Computed values

Crystal; Space group; System; Theory; Shortest W–S bond length, q = +3 [Å]; Shortest W–S bond length, q = +1 [Å]
wurtzite CdS; P63mc; interstitial W; DFT-HSE06; 2.56; 2.33